Relaxed structures from a DFT study of SiH2CH3 adsorbed on Si-terminated Mo3Si(110) precovered with 11.1 C per nm²

They can include metastable forms and reference structures, such as a clean host or a free molecule. Learned potentials proposed many of the starting structures, and made any amorphous part.

A slab (C16H5Mo48Si25), relaxed in rev-vdW-DF2 with the first 32 atoms held:
94
Lattice="11.9807 0 0 -3.9936 11.2955 0 0 0 25" pbc="T T F"
Si 5.99 0 6
Si 9.984 1.412 6
Si 1.997 2.824 6
Si 5.99 4.236 6
Si -1.997 5.648 6
Si 1.997 7.06 6
Si 5.99 8.472 6
Si -1.997 9.884 6
Mo 0.499 0.706 6.865
Mo 3.494 0.706 6.865
Mo -0.499 3.53 6.865
Mo 8.486 3.53 6.865
Mo 4.493 6.354 6.865
Mo 7.488 6.354 6.865
Mo 0.499 9.178 6.865
Mo 3.494 9.178 6.865
Mo 7.987 0.706 7.729
Mo 5.99 2.118 7.729
Mo 3.994 3.53 7.729
Mo 1.997 4.942 7.729
Mo 0 6.354 7.729
Mo -1.997 7.766 7.729
Mo 7.987 9.178 7.729
Mo 5.99 10.589 7.729
Mo 1.498 2.118 8.594
Mo 10.483 2.118 8.594
Mo 6.489 4.942 8.594
Mo 9.485 4.942 8.594
Mo 2.496 7.766 8.594
Mo 5.491 7.766 8.594
Mo -1.498 10.589 8.594
Mo 1.498 10.589 8.594
Si 0.005 8.486 9.214
Si 0.001 4.294 9.447
Si 3.961 5.655 9.427
Si 7.967 7.1 9.426
Si 3.951 9.908 9.423
Si -3.975 11.281 9.418
Si 4.028 1.353 9.526
Si 7.99 2.81 9.473
Mo 9.482 0.703 10.324
Mo 5.479 3.471 10.311
Mo 2.488 3.551 10.31
Mo 6.584 0.79 10.421
Mo 1.403 6.332 10.438
Mo -1.5 6.469 10.441
Mo 6.446 9.265 10.419
Mo -2.645 9.164 10.488
Mo 8.039 4.94 11.015
Mo 0.095 10.237 11.017
Mo 0.096 2.097 11.075
Mo 10.116 3.534 11.078
Mo 5.897 6.26 11.112
C -0.131 7.997 11.063
Mo 2.103 0.628 11.195
Mo 3.807 7.836 11.15
Mo 4.673 1.942 12.094
Mo 3.491 4.843 12.129
Mo 8.163 7.494 12.126
C 10.254 1.523 12.194
Mo 4.387 10.55 12.176
Mo 7.427 10.814 12.175
Mo 0.308 4.878 12.256
Mo 8.192 2.192 12.416
C 2.952 9.244 12.407
C -2.554 10.194 12.414
C 5.34 4.13 12.497
C 2.739 6.641 12.505
Mo 1.31 8.041 12.524
C 6.628 0.956 12.634
Si 1.931 2.791 12.829
Mo -1.248 8.277 12.849
Si 1.799 10.656 12.764
Si 5.949 8.588 12.918
C 8.372 4.176 13.031
Si 9.859 5.356 13.066
C 2.977 1.355 13.193
C 6.382 6.864 13.214
Si 6.702 5.056 13.344
C 0.268 9.848 13.319
Si -1.221 10.891 13.536
C 1.967 4.373 13.649
C 0.102 6.737 13.608
C 9.332 7.016 13.601
C 5.962 10.315 13.628
Si 9.678 0.823 13.99
Si 1.772 6.073 14.211
H 3.609 8.988 15.371
H 1.944 9.184 15.982
Si 2.717 6.825 16.233
C 2.911 8.695 16.171
H 4.041 6.141 16.372
H 3.309 9.069 17.126
H 1.834 6.405 17.363

A slab (C16H5Mo48Si25), relaxed in rev-vdW-DF2 with the first 32 atoms held:
94
Lattice="11.9807 0 0 -3.9936 11.2955 0 0 0 25" pbc="T T F"
Si 5.99 0 6
Si 9.984 1.412 6
Si 1.997 2.824 6
Si 5.99 4.236 6
Si -1.997 5.648 6
Si 1.997 7.06 6
Si 5.99 8.472 6
Si -1.997 9.884 6
Mo 0.499 0.706 6.865
Mo 3.494 0.706 6.865
Mo -0.499 3.53 6.865
Mo 8.486 3.53 6.865
Mo 4.493 6.354 6.865
Mo 7.488 6.354 6.865
Mo 0.499 9.178 6.865
Mo 3.494 9.178 6.865
Mo 7.987 0.706 7.729
Mo 5.99 2.118 7.729
Mo 3.994 3.53 7.729
Mo 1.997 4.942 7.729
Mo 0 6.354 7.729
Mo -1.997 7.766 7.729
Mo 7.987 9.178 7.729
Mo 5.99 10.589 7.729
Mo 1.498 2.118 8.594
Mo 10.483 2.118 8.594
Mo 6.489 4.942 8.594
Mo 9.485 4.942 8.594
Mo 2.496 7.766 8.594
Mo 5.491 7.766 8.594
Mo -1.498 10.589 8.594
Mo 1.498 10.589 8.594
Si 0.113 8.426 9.292
Si 0.008 0 9.422
Si -0.028 4.269 9.429
Si 3.996 5.639 9.401
Si 7.978 7.111 9.435
Si 3.947 9.909 9.424
Si 4.016 1.376 9.509
Si 7.981 2.812 9.472
Mo 9.471 0.7 10.333
Mo 2.497 3.526 10.338
Mo 5.463 3.47 10.333
Mo 1.524 6.158 10.329
Mo 6.574 0.797 10.413
Mo 6.428 9.252 10.407
Mo -1.46 6.504 10.456
Mo -2.647 9.21 10.529
Mo 8.04 4.948 11.011
Mo 0.074 10.38 10.985
Mo 0.083 2.124 11.092
Mo 10.098 3.529 11.081
Mo 5.861 6.248 11.13
Mo 3.771 7.824 11.123
C -0.698 8.364 11.056
Mo 2.081 0.656 11.223
Mo 4.643 1.934 12.098
Mo 8.122 7.443 12.123
Mo 4.302 10.471 12.115
C 10.234 1.532 12.2
Mo 3.448 4.843 12.166
Mo 0.284 4.905 12.243
Mo 1.079 8.031 12.222
Mo 7.362 10.832 12.174
C 2.563 6.641 12.343
Mo 8.14 2.173 12.39
C 5.343 4.204 12.438
C 2.827 9.141 12.382
C -2.632 10.31 12.453
C 6.569 0.941 12.627
Si 1.799 10.609 12.819
Si 1.879 2.834 12.877
Si 5.914 8.575 12.887
C 8.347 4.151 13.04
Mo -1.381 8.418 12.995
Si 9.845 5.282 13.11
C 2.945 1.421 13.246
C 6.371 6.869 13.242
Si 6.698 5.064 13.349
C 0.228 9.902 13.278
C 0.015 6.86 13.513
C 9.336 6.974 13.576
C 5.866 10.296 13.593
Si -1.253 10.963 13.565
C 1.933 4.441 13.671
Si 9.578 0.791 13.945
Si 1.71 6.2 14.081
H 3.885 8.843 15.347
H 4.8 7.35 15.661
C 3.992 7.993 16.037
Si 2.374 7.05 16.18
H 1.27 7.95 16.633
H 4.289 8.387 17.021
H 2.49 5.896 17.124

A slab (C16H5Mo48Si25), relaxed in rev-vdW-DF2 with the first 32 atoms held:
94
Lattice="11.9807 0 0 -3.9936 11.2955 0 0 0 25" pbc="T T F"
Si 5.99 0 6
Si 9.984 1.412 6
Si 1.997 2.824 6
Si 5.99 4.236 6
Si -1.997 5.648 6
Si 1.997 7.06 6
Si 5.99 8.472 6
Si -1.997 9.884 6
Mo 0.499 0.706 6.865
Mo 3.494 0.706 6.865
Mo -0.499 3.53 6.865
Mo 8.486 3.53 6.865
Mo 4.493 6.354 6.865
Mo 7.488 6.354 6.865
Mo 0.499 9.178 6.865
Mo 3.494 9.178 6.865
Mo 7.987 0.706 7.729
Mo 5.99 2.118 7.729
Mo 3.994 3.53 7.729
Mo 1.997 4.942 7.729
Mo 0 6.354 7.729
Mo -1.997 7.766 7.729
Mo 7.987 9.178 7.729
Mo 5.99 10.589 7.729
Mo 1.498 2.118 8.594
Mo 10.483 2.118 8.594
Mo 6.489 4.942 8.594
Mo 9.485 4.942 8.594
Mo 2.496 7.766 8.594
Mo 5.491 7.766 8.594
Mo -1.498 10.589 8.594
Mo 1.498 10.589 8.594
Si -0.001 8.494 9.257
Si 7.958 2.887 9.446
Si 0.041 4.309 9.406
Si 3.974 5.653 9.446
Si 4.004 9.922 9.374
Si -3.96 11.22 9.404
Si 4.046 1.436 9.528
Si 8.018 7.146 9.542
Mo 9.428 0.642 10.309
Mo 2.479 3.601 10.327
Mo 6.722 0.804 10.428
Mo -1.421 6.464 10.378
Mo 6.425 9.281 10.447
Mo 5.484 3.503 10.486
Mo 1.302 6.538 10.565
Mo -2.348 9.035 10.636
Mo 0.293 10.447 10.932
Mo 0.061 2.047 11.018
Mo 10.027 3.455 10.992
Mo 5.903 6.439 11.026
Mo 3.658 8.002 11.011
C 2.602 9.997 11.009
Mo 2.05 0.628 11.165
Mo 8.042 5.012 11.177
C -0.22 8.252 11.286
C 10.124 1.358 12.135
Mo 0.19 4.633 12.126
Mo 3.421 4.953 12.121
C -1.839 5.379 12.073
Mo 7.558 10.868 12.086
Mo 4.412 1.741 12.242
C 2.587 6.886 12.355
C -2.512 10.124 12.444
Mo 4.508 10.421 12.416
Mo 8.118 2.173 12.46
Mo 1.465 8.677 12.543
Mo 7.847 7.89 12.636
C 4.926 3.655 12.707
C 6.38 9.401 12.775
Si 6.268 0.119 12.868
Si 1.879 2.896 12.858
Mo -1.002 7.212 12.995
Si 5.097 8.024 13.031
C 0.593 10.7 13.065
Si 6.237 4.798 13.172
C 2.635 1.355 13.286
C 6.179 6.612 13.261
Si 10.76 2.6 13.418
C 7.892 4.101 13.367
Si 8.957 5.57 13.528
Si -1.181 10.874 13.502
C 1.861 4.523 13.648
Si 1.452 6.263 13.708
C 9.173 7.339 13.975
C 0.508 7.749 14.166
H 4.547 10.517 14.215
Si 8.324 0.85 14.611
H 7.046 0.649 15.397
H 10.668 0.563 15.524
C 9.673 0.769 15.943
H 9.718 1.724 16.487
H 5.424 11.264 16.653

A slab (C16H5Mo48Si25), relaxed in rev-vdW-DF2 with the first 32 atoms held:
94
Lattice="11.9807 0 0 -3.9936 11.2955 0 0 0 25" pbc="T T F"
Si 5.99 0 6
Si 9.984 1.412 6
Si 1.997 2.824 6
Si 5.99 4.236 6
Si -1.997 5.648 6
Si 1.997 7.06 6
Si 5.99 8.472 6
Si -1.997 9.884 6
Mo 0.499 0.706 6.865
Mo 3.494 0.706 6.865
Mo -0.499 3.53 6.865
Mo 8.486 3.53 6.865
Mo 4.493 6.354 6.865
Mo 7.488 6.354 6.865
Mo 0.499 9.178 6.865
Mo 3.494 9.178 6.865
Mo 7.987 0.706 7.729
Mo 5.99 2.118 7.729
Mo 3.994 3.53 7.729
Mo 1.997 4.942 7.729
Mo 0 6.354 7.729
Mo -1.997 7.766 7.729
Mo 7.987 9.178 7.729
Mo 5.99 10.589 7.729
Mo 1.498 2.118 8.594
Mo 10.483 2.118 8.594
Mo 6.489 4.942 8.594
Mo 9.485 4.942 8.594
Mo 2.496 7.766 8.594
Mo 5.491 7.766 8.594
Mo -1.498 10.589 8.594
Mo 1.498 10.589 8.594
Si 0.022 4.289 9.348
Si -0.008 8.492 9.262
Si 3.978 5.662 9.441
Si 4.024 9.93 9.413
Si 4.064 1.422 9.493
Si 7.959 2.864 9.459
Si 8.014 7.146 9.546
Si -3.965 11.252 9.498
Mo 2.53 3.601 10.304
Mo 9.457 0.712 10.367
Mo 6.676 0.758 10.385
Mo -1.463 6.487 10.415
Mo 6.427 9.279 10.405
Mo 5.52 3.507 10.508
Mo 1.321 6.474 10.493
Mo -2.368 9.109 10.593
Mo 0.092 2.144 11.037
Mo 10.035 3.507 10.955
Mo 5.899 6.434 11.02
Mo 3.617 7.965 11.023
C 2.609 9.953 11.038
Mo 0.28 10.414 10.971
Mo 2.172 0.705 11.143
Mo 8.02 5.002 11.188
C -0.228 8.201 11.269
Mo 0.303 4.697 11.973
Mo 3.42 4.936 12.072
C -1.778 5.293 12.14
Mo 4.538 1.792 12.227
Mo 7.766 10.858 12.17
Mo 7.785 2.275 12.313
C 2.557 6.826 12.392
C -2.326 10.15 12.434
Mo 1.419 8.585 12.543
Mo 4.592 10.492 12.45
Mo 7.882 7.834 12.56
C 6.484 9.404 12.65
Si 10.146 1.617 12.773
C 4.824 3.662 12.84
Si 2.298 11.286 12.787
Mo -1.005 7.162 13.009
Si 5.147 8.097 12.957
C 0.667 10.588 13.132
C -0.066 1.428 13.2
C 2.779 1.431 13.194
Si 6.134 4.875 13.177
Si 1.388 2.571 13.281
C 7.782 4.187 13.287
C 6.168 6.678 13.271
Si 8.965 5.529 13.533
Si -1.071 10.946 13.521
C 1.696 4.38 13.551
Si 1.478 6.168 13.797
C 9.166 7.31 13.952
H 7.381 2.002 14.094
C 0.497 7.654 14.196
H 4.56 10.366 14.221
Si 8.548 0.851 14.306
C 8.638 0.913 16.169
H 9.514 0.346 16.515
H 8.721 1.955 16.507
H 7.735 0.465 16.611

A slab (C16H5Mo48Si25), relaxed in rev-vdW-DF2 with the first 32 atoms held:
94
Lattice="11.9807 0 0 -3.9936 11.2955 0 0 0 25" pbc="T T F"
Si 5.99 0 6
Si 9.984 1.412 6
Si 1.997 2.824 6
Si 5.99 4.236 6
Si -1.997 5.648 6
Si 1.997 7.06 6
Si 5.99 8.472 6
Si -1.997 9.884 6
Mo 0.499 0.706 6.865
Mo 3.494 0.706 6.865
Mo -0.499 3.53 6.865
Mo 8.486 3.53 6.865
Mo 4.493 6.354 6.865
Mo 7.488 6.354 6.865
Mo 0.499 9.178 6.865
Mo 3.494 9.178 6.865
Mo 7.987 0.706 7.729
Mo 5.99 2.118 7.729
Mo 3.994 3.53 7.729
Mo 1.997 4.942 7.729
Mo 0 6.354 7.729
Mo -1.997 7.766 7.729
Mo 7.987 9.178 7.729
Mo 5.99 10.589 7.729
Mo 1.498 2.118 8.594
Mo 10.483 2.118 8.594
Mo 6.489 4.942 8.594
Mo 9.485 4.942 8.594
Mo 2.496 7.766 8.594
Mo 5.491 7.766 8.594
Mo -1.498 10.589 8.594
Mo 1.498 10.589 8.594
Si -0.039 8.49 9.259
Si 0.033 4.282 9.394
Si 3.97 5.658 9.441
Si 3.987 9.921 9.397
Si 7.976 11.293 9.391
Si 7.951 2.863 9.5
Si 7.996 7.115 9.46
Si 4.02 1.408 9.56
Mo 9.387 0.656 10.35
Mo 2.528 3.527 10.315
Mo 6.552 0.818 10.397
Mo 5.486 3.568 10.447
Mo -2.635 9.227 10.419
Mo 6.409 9.319 10.352
Mo 1.369 6.402 10.501
Mo -1.513 6.546 10.453
C 2.422 9.861 10.782
Mo 10.057 3.457 10.992
Mo 5.967 6.467 11.033
Mo 3.823 7.892 11.04
Mo 0.19 10.365 10.961
Mo 0.04 2.023 11.072
C 0.022 8.099 11.135
Mo 2.018 0.57 11.198
Mo 8.102 5.057 11.202
Mo 0.328 4.655 12.031
Mo 3.408 4.961 12.124
C -1.688 5.254 12.145
C 10.094 1.572 12.181
Mo 7.215 10.805 12.202
Mo 4.602 1.852 12.344
Mo 8.014 2.284 12.329
Mo 8.242 7.803 12.341
C 2.661 6.882 12.374
C -2.848 10.109 12.434
C 6.399 0.874 12.502
Mo 1.633 8.658 12.452
Mo 3.749 10.569 12.462
C 5.009 3.853 12.685
Si 1.918 2.784 12.835
Si 5.671 8.592 12.804
Mo -0.752 7.178 12.859
C 2.775 1.224 13.221
Si 6.306 5.059 13.234
C 6.387 6.934 13.16
C 0.197 9.908 13.221
C 7.908 4.175 13.361
Si -1.417 10.71 13.437
Si 9.1 5.559 13.537
C 5.609 10.318 13.486
C 1.872 4.455 13.585
Si 1.481 6.246 13.763
C -2.506 7.343 13.845
Si 9.467 0.829 13.871
Si 1.661 11.003 13.9
H -0.716 3.727 15.088
H -0.093 0.822 15.843
Si 10.539 1.476 15.862
C 10.704 3.346 15.957
H 9.711 3.818 15.973
H -0.733 3.645 16.865
H 9.761 0.931 17.015

A slab (C15Mo48Si24), relaxed in rev-vdW-DF2 with the first 32 atoms held:
87
Lattice="11.9807 0 0 -3.9936 11.2955 0 0 0 25" pbc="T T F"
Si 5.99 0 6
Si 9.984 1.412 6
Si 1.997 2.824 6
Si 5.99 4.236 6
Si -1.997 5.648 6
Si 1.997 7.06 6
Si 5.99 8.472 6
Si -1.997 9.884 6
Mo 0.499 0.706 6.865
Mo 3.494 0.706 6.865
Mo -0.499 3.53 6.865
Mo 8.486 3.53 6.865
Mo 4.493 6.354 6.865
Mo 7.488 6.354 6.865
Mo 0.499 9.178 6.865
Mo 3.494 9.178 6.865
Mo 7.987 0.706 7.729
Mo 5.99 2.118 7.729
Mo 3.994 3.53 7.729
Mo 1.997 4.942 7.729
Mo 0 6.354 7.729
Mo -1.997 7.766 7.729
Mo 7.987 9.178 7.729
Mo 5.99 10.589 7.729
Mo 1.498 2.118 8.594
Mo 10.483 2.118 8.594
Mo 6.489 4.942 8.594
Mo 9.485 4.942 8.594
Mo 2.496 7.766 8.594
Mo 5.491 7.766 8.594
Mo -1.498 10.589 8.594
Mo 1.498 10.589 8.594
Si -0.042 8.454 9.26
Si 0.035 4.288 9.397
Si 3.989 5.645 9.435
Si 3.987 9.929 9.39
Si 7.983 11.286 9.391
Si 7.95 2.86 9.488
Si 8.004 7.107 9.454
Si 4.029 1.416 9.575
Mo 9.412 0.664 10.348
Mo 2.541 3.53 10.288
Mo 6.562 0.824 10.422
Mo -2.616 9.214 10.414
Mo 6.431 9.3 10.37
Mo 5.486 3.508 10.525
Mo 1.368 6.409 10.533
Mo -1.514 6.522 10.451
C 2.353 9.874 10.718
Mo 0.182 10.379 10.905
Mo 10.068 3.451 10.995
Mo 5.958 6.475 11.014
Mo 3.806 7.886 11.037
Mo 0.057 2.024 11.067
Mo 2.023 0.581 11.227
Mo 8.093 5.038 11.193
C -0.026 8.131 11.182
Mo 0.341 4.648 12.034
Mo 3.462 4.973 12.096
C 10.146 1.566 12.179
C -1.691 5.222 12.177
Mo 4.013 10.474 12.164
Mo 7.262 10.8 12.216
Mo 8.262 7.772 12.33
Mo 8.055 2.288 12.41
C 2.677 6.887 12.382
Mo 1.635 8.664 12.422
C -2.764 10.102 12.43
C 6.648 0.772 12.541
Mo 4.696 1.535 12.504
C 4.964 3.586 12.618
Si 1.943 2.803 12.834
Si 5.739 8.565 12.841
Mo -0.767 7.09 12.867
C 0.424 10.372 13.036
Si 6.178 4.992 13.109
C 6.392 6.883 13.164
C 2.752 1.248 13.274
C 7.827 4.191 13.301
Si 9.05 5.534 13.546
Si -1.344 10.738 13.474
C 1.937 4.461 13.578
C 5.708 10.294 13.564
Si 1.511 6.243 13.76
Si 9.465 0.782 13.888
C -2.498 7.305 13.858
Si 1.991 10.913 13.972
